Simulation summary

r2SCAN on HSE06 geometries run on o-HfO2 (Pca2_1), Sr-on-Hf substitution complexed with a Ta-on-Hf substitution, charge -2, spin 1/2, about C1 symmetry, nucleus: Ta with 7 O at 1.90 to 2.30 Å, part of the defect and with the most spin (remark: transition-metal guests' couplings missed their lab check; the electron may be partly the host's own; the orbital term is left out, and may be large; the isotropic part lacks core polarization; in a test radical the isotropic part was over 25% off the all-electron value) finished: axial component b of the ¹⁸¹Ta hyperfine tensor (A∥ = A_iso + 2b) = -61.4 MHz